DFT-r2SCAN gives a neutral C vacancy in KNiAu3C6N6 in P312 (34 atoms per supercell, pure elements as reference) an E_f of 3.10 eV.

DFT (LDA) gives a neutral P vacancy in MgCuPI in Pmm2 (32 atoms per supercell, pure elements as reference) (remark: doubtful: it includes the strain energy of another functional's geometry) an E_f of 0.20 eV.

DFT-PBEsol predicts that a neutral In vacancy in Ba3InS4Cl in I4/mcm (36 atoms per supercell, pure elements as reference) has an E_f of 4.14 eV.

DFT-HSE06 gives a neutral Nb vacancy (site 1 of 2) in Ta4Nb2TiC7 in Cm (42 atoms per supercell, pure elements as reference) (remark: doubtful: it includes the strain energy of another functional's geometry) an E_f of 4.25 eV.

DFT-HSE06 predicts that a neutral N antisite on the C site (site 2 of 2) in Ti8C3N5 in P-1 (32 atoms per supercell, pure elements as reference) (remark: doubtful: it includes the strain energy of another functional's geometry) has an E_f of -1.38 eV.

DFT (LDA) gives a neutral Pd antisite on the Fe site in a sheet of FePd2O6 (36 atoms per supercell, pure elements as reference) (remark: doubtful: it includes the strain energy of another functional's geometry) an E_f of 1.87 eV.

r²SCAN+D3(BJ) gives a neutral Ba vacancy in BaSn2O3 in Pnna (24 atoms per supercell, pure elements as reference) an E_f of 7.23 eV.

DFT-HSE06 gives a neutral Ti-on-Nb antisite in TiNb4C4 in I4/m (36-atom cell, from the pure elements) (remark: doubtful: it includes the strain energy of another functional's geometry) an E_f of -0.66 eV.

DFT-HSE06 gives a neutral Ti antisite on the Ta site (site 1 of 3) in Ta3TiV2C6 in P3m1 (48 atoms per supercell, pure elements as reference) (remark: doubtful: it includes the strain energy of another functional's geometry) an E_f of -0.93 eV.

SevenNet-0+D3(BJ) (machine-learned potential) predicts that a neutral Bi vacancy (site 1 of 2) in CaBi2ZrO6 in R3 (30-atom cell, from the pure elements) has an E_f of 4.74 eV.

DFT-HSE06 gives a neutral O vacancy (next to 3 Si and 1 Zn) in Zn2Si3O8 in C2/m (39 atoms per supercell, pure elements as reference) an E_f of 6.17 eV.

r²SCAN+rVV10 gives a neutral Cr vacancy in TaCrGaC in P-6m2 (32 atoms per supercell, pure elements as reference) (remark: doubtful: it includes the strain energy of another functional's geometry) an E_f of 2.52 eV.